DFT results

- rhombohedral ordered Ba<sub>0.4</sub>Ca<sub>0.6</sub>O [R-3m, No. 166]: r²SCAN formation energy -2.94 eV per atom
- NdFeTe3 [Pnma]: HSE06+D3 formation energy -1.01 eV per atom
- orthorhombic Ga<sub>2</sub>MoO<sub>6</sub> [Pbcn, No. 60]: r²SCAN formation energy -2.03 eV per atom
- cubic AcCoO<sub>3</sub> [Pm-3m, No. 221]: r²SCAN+U formation energy -2.55 eV per atom